First-principles data

Compound; Symmetry; Functional; Remark; Elastic tensor component C11 [GPa]; Elastic tensor component C12 [GPa]; Elastic tensor component C13 [GPa]; Elastic tensor component C33 [GPa]; Elastic tensor component C44 [GPa]
LaAu2ZnGe2; P-3m1; SevenNet-0 (machine-learned potential); doubtful: it relaxed to a cell whose proportions differ from the given one's by over 8%; 91.42; 74.29; 67.87; 95.31; -42.12